Computed values

## Ga6P4SbAs [C222]
GFN1-xTB (tight binding) results
ΘD (elastic): 314.5 K

## hexagonal TaHg3 [P-6m2, No. 187], lattice fixed to that of TaAu3
r2SCAN results
ΘD (elastic): 226.2 K

## MgTaNi2 [P4/mmm]
PBEsol results
ΘD (elastic): 329.5 K

## orthorhombic La3Pb7 [Cmmm, No. 65]
PBEsol results
ΘD (elastic): 174.1 K

## tetragonal Be2CuScTe4 [I-42m, No. 121]
PBEsol results
ΘD (elastic): 202.3 K

## L12 VPt3
vdW-DF-C09 results
ΘD (elastic): 357.9 K

## monoclinic Ru4Pt2NiAl7 [C2/m, No. 12]
PBEsol results
ΘD (elastic): 502.5 K

## Ta2Ir [I4/mmm]
r2SCAN results
ΘD (elastic): 210.6 K

## rhombohedral BaAgCu2 [R-3m, No. 166]
HSE06 results
ΘD (elastic): 180.5 K

## cubic Cu7Ag [Fm-3m, No. 225], lattice fixed to that of Pd7Ag
HSE06 results
remark: doubtful
ΘD (elastic): 245.4 K

## hexagonal NbSe [P63/mmc, No. 194], lattice fixed to that of NbS
r2SCAN results
ΘD (elastic): 478.8 K

## monoclinic NiCo2CuSn4 [C2/m, No. 12]
PBEsol results
ΘD (elastic): 315.6 K

## monoclinic Sr2VO3 [C2/m, No. 12]
PBEsol results
ΘD (elastic): 508.2 K

## V3W2 [C2/m]
PBEsol results
ΘD (elastic): 331.8 K

## tetragonal TaRhNi2 [P4/mmm, No. 123]
PBEsol results
ΘD (elastic): 445.9 K

## Li2CaY3S6 [C2/m]
PBEsol results
ΘD (elastic): 409.8 K

## monoclinic Sn7Si5 [Pm, No. 6]
PET-MAD-S 1.6 (machine-learned potential) results
ΘD (elastic): 269.0 K

## TaZnAl2 [I4/mmm]
HSE06 results
ΘD (elastic): 459.4 K

## monoclinic CaSF [C2/m, No. 12]
HSEsol+SOC results
ΘD (elastic): 349.2 K

## orthorhombic LaScO3 [Imma, No. 74]
r2SCAN results
ΘD (elastic): 527.7 K

## orthorhombic YZn4Ga2 [Cmmm, No. 65], at p = 5 GPa
PBEsol results
ΘD (elastic): 355.3 K

## orthorhombic RbTlLi2Cd2Te4 [C222, No. 21]
PBEsol results
ΘD (elastic): 140.4 K

## CsRb3Gd4S8 [R-3m]
r2SCAN results
ΘD (elastic): 261.0 K

## Zr2WGe6 [C222]
PBEsol results
ΘD (elastic): 443.5 K

## orthorhombic Mo3CAs [Cmcm, No. 63]
PBEsol results
ΘD (elastic): 416.6 K

## orthorhombic LaPdSi2 [Cmcm, No. 63]
PBEsol results
ΘD (elastic): 365.0 K

## hexagonal Mg2Sc2O5 [P63/mmc, No. 194]
PBEsol results
ΘD (elastic): 594.1 K

## tetragonal IrPd [I41/amd, No. 141], lattice fixed to that of IrNi
PBEsol results
ΘD (elastic): 488.9 K

## La4In5Se13 [Pbam], on the lattice of La4In5S13
PBEsol results
ΘD (elastic): 202.9 K

## orthorhombic LaPtGaSi [Cmcm, No. 63]
r2SCAN results
ΘD (elastic): 310.8 K

## triclinic In3Al3P2Sb3As [P1, No. 1]
MACE-MPA-0 (machine-learned potential) results
ΘD (elastic): 256.9 K

## monoclinic CsRbAgBi [P21/m, No. 11]
HSE06 results
ΘD (elastic): 103.6 K